First-principles data

Crystal  Case  Functional  Remark  Result
hydroxylated monoclinic HfO2(-111), with 2.3 terminal OH and 2.3 bridging OH per nm²  surface Hf atom (bonded to 6 O, and to O of the adsorbate; 1.8 Å below the adsorbate-free surface's top heavy atom) beside intact adsorbed BuPO3H2, coverage 0.76 per nm²  HSE06 ΔSCF on r2SCAN+rVV10 geometries  its lab check passed, but had no case like this; its calibration, in a metal, may not carry over; at best metastable, as a reacted form is lower; less sure for a transition metal in a compound  core-level Hf 4f7/2 binding energy (from the vacuum level of the adsorbate-free surface, calibrated to one measured line) 21.44 eV
a single Mo adatom on Ru(0001) with Si in a quarter of its top layer  -  transition-state theory on r2SCAN+rVV10 with PBEsol's prefactor  not checked against measurements; the slab's magnetism may be an artefact; the added element's arrangement is assumed  rate per path of hopping in the easiest direction (25 °C) 630 s⁻¹; rate per path of hopping in the easiest direction (100 °C) 58000 s⁻¹; rate per path of hopping in the easiest direction (250 °C) 1e+07 s⁻¹; rate per path of hopping in the easiest direction (400 °C) 1.8e+08 s⁻¹
HCl on clean Ag(111)  coverage 0.87 per nm², intact  r2SCAN+rVV10  -  shortest nonbonded distance from adsorbate Cl to surface Ag 3.20 Å; largest change in Cl-H bond length on adsorption 0.018 Å
low quartz (silicon(IV) oxide)  copper-on-silicon substitution, charge -1, spin 1, about C2 symmetry, nucleus: O with 2 Si at 1.60 to 1.62 Å, 4.33 Å from the atom with the most spin, mean of 2 alike  r2SCAN on HSE06 geometries  in a test radical the isotropic part was over 25% off the all-electron value  isotropic ¹⁷O hyperfine coupling a -3.76 MHz; axial ¹⁷O hyperfine coupling b (A∥ = a + 2b) -0.88 MHz
AlN(0001) with θ(NH2) = 0.75 and θ(NH3) = 0.25 per top-layer Al atom  reaction N-H* + MoO2Br2 → N-MoOBr2(OH)*, 1.00 nm² cell  r2SCAN+rVV10  this method missed its lab check on barriers; a lower path may exist; a proton moves first, over the path's highest saddle; the polar slab has an unscreened field  transition-state energy of a proton's move on adsorption (relative to the separated reactants) -0.09 eV
Mn-doped monoclinic Hf0.5Zr0.5O2 (P21/c) with Mn on 3.12% of cation sites and charge-compensating vacancies on 1.56% of O sites  stress-free, one quasi-random Zr16Hf15MnO63 cell  r2SCAN+rVV10  -  density 7.783 g/cm³; effective polar phonon frequency 347 cm-1
three-step thermal ALD of CoSi with Co(CO)3(NO), SiCl4 and H2 pulses, in that order, on CoSi(100) with mixed Co–Si termination  doses: 10 Pa for 2 s then 100 Pa for 10 s then 100 Pa for 10 s, with 5 s purges  a mean-field microkinetic model on optB88-vdW//rev-vdW-DF2 (worse than guessing on published processes)  this model missed its lab check; growth from the precursor alone may be false; the model has no sink for the precursor's carbon, so any that stays limits growth; saturation is unsure, as dense layers rebuild the surface; self-limited growth, off the film's composition  net Co growth per cycle (200 °C) 18 atoms/nm²; net Si growth per cycle (200 °C) 0.36 atoms/nm²; net Co growth per cycle (300 °C) 16 atoms/nm²; net Si growth per cycle (300 °C) 1.8 atoms/nm²; net Co growth per cycle (400 °C) 29 atoms/nm²; net Si growth per cycle (400 °C) 1.8 atoms/nm²
Br-adsorbed Cu(100) (θ = 7.9 Br/nm², initially adsorbate-free surface)  removal of one surface atom as CuBr2(g), 1.01 nm² cell  rev-vdW-DF2//r2SCAN+rVV10  not checked against measurements; an upper bound  removal energy (at the easiest site found, with any ligands taken from the surface) 3.43 eV
Ca substituting for Al at the (10-14) twin boundary in corundum Al2O3  substituting on the most open Al site, charge -1, one solute atom per 0.67 nm²  r2SCAN meta-GGA  not checked against measurements; no finite-size charge correction; the two grains differ in potential  segregation energy from a substitutional site in bulk Al2O3 (negative if bound) -1.99 eV
aqueous reaction HF + H16O2Si10 (SMILES O[Si]1(O)[SiH]2[SiH2][SiH]3[SiH2][SiH]([SiH2]2)[SiH2][SiH]1[SiH2]3) → H17FO2Si10 (SMILES O[Si](O)(F)[SiH]1[SiH2][SiH]2[SiH2][SiH2][SiH2][SiH]([SiH2]2)[SiH2]1)  undissociated molecules at 1 mol/L in pure water, no explicit solvent  DLPNO-CCSD(T)/CBS//B3LYP-D4 plus ωB97M-V/SMD solvation  checked against only a few measurements; the continuum hydrates HF too weakly  Gibbs energy of reaction at 25 °C -101.7 kJ/mol
unsupported (110) nanosheet comprising 8 cationic layers of m-ZrO2 (P21/c)  with 1 × (3 O replaced by 2 N) on each face per 39 Å² cell  r2SCAN+rVV10  not checked against measurements  mean bond length of N bound to 4 cations (inside the film) 2.15 Å; mean Bader charge of N bound to 4 cations (inside the film) -1.68 e
clean Si(100)-p(2×2) with buckled dimers  C atom (in C2H6N; bonded to 3 H and N; one of 2 alike) of the adsorbed product of the step SiMe3(NMe2) → SiMe3* + NMe2*, coverage 0.85 per nm²  HSE06 ΔSCF on r2SCAN+rVV10 geometries  its lab check passed, but had no case like this; the product may have lower forms  core-level C 1s binding energy (from the vacuum level of the adsorbate-free surface, calibrated to one measured line) 290.22 eV